First-principles data

| compound | symmetry | case | theory | smallest-magnitude principal component of the carbon-13 HFC tensor [MHz] | ¹³C hyperfine principal value A$_{2}$ (intermediate in magnitude) [MHz] | largest-magnitude principal value of the ¹³C hyperfine tensor [MHz] | core spin-polarisation contribution to the ¹³C Fermi contact term [MHz] |
|---|---|---|---|---|---|---|---|
| C | Fd-3m | Na on C's site, charge -2, spin 1/2, about C3v symmetry, nucleus: C with 4 C at 1.52 to 1.55 Å, 2.23 Å from the atom with the most spin, mean of 3 alike | HSE | 40.0 | 40.5 | 54.0 | -3.59 |